Calculated properties

bare Ru(0001), reaction HfCp2Me2 → C12H15Hf* + H* (by C-H scission; HfCp2Me2 = bis(cyclopentadienyl)dimethylhafnium) at a full inhibitor layer of acetylacetone (enol) (bound by Hacac → C5H7O2* + ½ H2; 2.5 per nm²), less one molecule per cell,, 1.57 nm² cell; rev-vdW-DF2//r²SCAN+rVV10 (remark: not checked against measurements); apparent activation energy relative to the separated reactants: -0.06 eV; reaction barrier from the adsorbed state: 0.85 eV; inhibitor-induced shift in transition-state energy (inhibited minus uninhibited surface, each at its best site): 0.97 eV; ΔE_rxn (separated reactants → adsorbed products): -0.80 eV
a-HfO2 slab with 6.7 surface OH per nm², reaction O-H* + HfCl4 → O-HfCl3* + HCl at a full inhibitor layer of dichlorodimethylsilane (bound by SiMe2Cl2 + H* → SiC2H6Cl* + HCl; 3.3 per nm²), 1.19 nm² cell; optB88-vdW//r²SCAN+rVV10 (remark: not checked against measurements; one patch of a glass that a learned potential made); apparent activation energy relative to the separated reactants: 1.28 eV; reaction barrier from the adsorbed state: 2.11 eV; inhibitor-induced shift in transition-state energy (inhibited minus uninhibited surface, each at its best site): 2.77 eV; ΔE_rxn (separated reactants → adsorbed products): -0.03 eV; energy of the separated products relative to the separated reactants: 0.28 eV
clean (111) surface of copper, reaction Ru(EtCp)2 → C14H17Ru* + H* (by C-H scission; Ru(EtCp)2 = bis(ethylcyclopentadienyl)ruthenium) at a full inhibitor layer of imidazole (bound by imidazole → C3H3N2* + ½ H2; 6.1 per nm²), less one molecule per cell,, 1.48 nm² cell; optB88-vdW//r²SCAN+rVV10 (remark: not checked against measurements); apparent activation energy relative to the separated reactants: 1.47 eV; reaction barrier from the adsorbed state: 2.34 eV; inhibitor-induced shift in transition-state energy (inhibited minus uninhibited surface, each at its best site): 1.30 eV; ΔE_rxn (separated reactants → adsorbed products): 0.56 eV
clean (110) surface of tungsten, reaction [C3H4F3S]* + MoCl5 → Cl* + [C3H4F3S]MoCl4* at a full inhibitor layer of CF3C2H4SH (bound by CF3C2H4SH → C3H4SF3* + ½ H2; 6.1 per nm²), less one molecule per cell,, 1.48 nm² cell; rev-vdW-DF2//r²SCAN+rVV10 (remark: not checked against measurements; the reference layer relaxed to a lower form; the top may be a constrained point on the way into the layer); apparent activation energy relative to the separated reactants: 1.00 eV
a-SiO2 with 4.1 F/nm², reaction Ru(PhEt)(Et-chd) → Ru(PhEt)* + Et-chd (Ru(PhEt)(Et-chd) = (1-ethyl-1,4-cyclohexadiene)(ethylbenzene)ruthenium), 1.45 nm² cell; rev-vdW-DF2//r²SCAN+rVV10 (remark: r2SCAN+rVV10 missed its lab check on barriers; a higher saddle may lie on the way; a lower path may exist; a structure isn't fully relaxed; an unconfirmed saddle; one patch of a glass that a learned potential made; the slab has a lower form); apparent activation energy relative to the separated reactants: 1.29 eV
bare TiN(100) slab, reaction [C4H11Si]* + Ru(tmm)(CO)3 → [C4H11Si]Ru(tmm)(CO)2* + CO (Ru(tmm)(CO)3 = tricarbonyl(trimethylenemethane)ruthenium) at a full inhibitor layer of butylsilane (bound by SiH3(nBu) → SiC4H11* + ½ H2; 5.6 per nm²), 1.78 nm² cell; rev-vdW-DF2//r²SCAN+rVV10 (remark: not checked against measurements; from a constrained structure, not a true saddle; other bonds change too); apparent activation energy relative to the separated reactants: 6.70 eV